DFT results

Compound; Case; Method; Remark; Smallest bond length between W of the adsorbate and Si of the surface [angstrom]; Shortest W-W bond length at the adsorbate/surface interface [angstrom]; Smallest bond length between O of the adsorbate and Si of the surface [angstrom]; Longest intra-adsorbate W-O bond length [angstrom]
WO₂ adsorbed on (112)-oriented, Si-terminated tetragonal WSi₂ after prior adsorption of 12.1 O atoms/nm²; surface cell area 1.24 nm²; rev-vdW-DF2; "the surface itself rearranges; the layer rearranges into a higher form than its reference, and a lower one may exist; an adsorbed state may be short-lived; may include a further rebuilding of the surface"; 2.49; 3.12; 1.72; 1.85